According to HSE, the platinum–aluminum complex (Pt_Si–Al_Si) in diamond cubic elemental silicon (charge 0, spin 1/2, about C1 symmetry, nucleus: Si with 3 Si at 2.34 to 2.36 Å and 1 Al at 2.43 Å, 6.07 Å from the atom with the most spin) (remark: the isotropic part lacks core polarization) has a ²⁹Si isotropic hf coupling (A_xx + A_yy + A_zz)/3 of -28.4 MHz and an anisotropic part b of the silicon-29 hyperfine interaction (where A∥ = a + 2b) of -6.09 MHz. At the HSE level, an interstitial gold atom (Au_i) in α-quartz silicon(IV) oxide in P3_221, No. 154 (charge +2, spin 1/2, about C2 symmetry, nucleus: Si with 4 O at 1.57 to 1.70 Å, 2.91 Å from the atom with the most spin, mean of 2 alike) (remark: the isotropic part lacks core polarization) shows a ²⁹Si isotropic hf coupling (A_xx + A_yy + A_zz)/3 of 4.01 MHz and an anisotropic part b of the silicon-29 hyperfine interaction (where A∥ = a + 2b) of 0.39 MHz. At the r2SCAN on HSE06 geometries level, an interstitial nitrogen atom (N_i) in 4H-carborundum in P6_3mc, No. 186 (4H polytype, charge 0, spin 1/2, about Cs symmetry, nucleus: Si with 1 N at 1.71 Å and 3 C at 1.84 to 1.91 Å, 2.52 Å from the atom with the most spin, mean of 2 alike) (remark: the isotropic part lacks core polarization) shows a ²⁹Si isotropic hf coupling (A_xx + A_yy + A_zz)/3 of -79.1 MHz and an anisotropic part b of the silicon-29 hyperfine interaction (where A∥ = a + 2b) of -4.40 MHz. At the DD-PBE0 on HSE06 geometries level, the phosphorus–phosphorus complex (P_Si–P_Si) in beta-trisilicon tetranitride in P6_3/m, No. 176 (charge -1, spin 1/2, about C1 symmetry, nucleus: Si with 4 N at 1.73 to 1.75 Å, 2.88 Å from the atom with the most spin) (remark: this charge is never the stable one; the isotropic part lacks core polarization) shows a ²⁹Si isotropic hf coupling (A_xx + A_yy + A_zz)/3 of -29.6 MHz and an anisotropic part b of the silicon-29 hyperfine interaction (where A∥ = a + 2b) of -2.12 MHz. At the HSE level, a germanium vacancy (V_Ge) in zinc-blende Si0.5Ge0.5 in F-43m, No. 216 (an ordered alloy, charge -3, spin 1/2, about C2v symmetry, nucleus: Si with 3 Ge at 2.47 to 2.56 Å and 1 Si at 2.73 Å, with the most spin, mean of 2 alike) (remark: a lower, rearranged state exists; the state is in doubt; the isotropic part lacks core polarization) shows a ²⁹Si isotropic hf coupling (A_xx + A_yy + A_zz)/3 of -539 MHz and an anisotropic part b of the silicon-29 hyperfine interaction (where A∥ = a + 2b) of -12.3 MHz. According to PBEsol on HSE06 geometries, the vacancy–carbon complex (V_O–C_N) in sinoite (disilicon dinitride oxide) (charge +2, spin 1/2, about C1 symmetry, nucleus: Si with 1 O at 1.62 Å and 3 N at 1.71 to 1.74 Å, 4.46 Å from the atom with the most spin) (remark: the isotropic part lacks core polarization) has a ²⁹Si isotropic hf coupling (A_xx + A_yy + A_zz)/3 of -6.28 MHz and an anisotropic part b of the silicon-29 hyperfine interaction (where A∥ = a + 2b) of -0.85 MHz.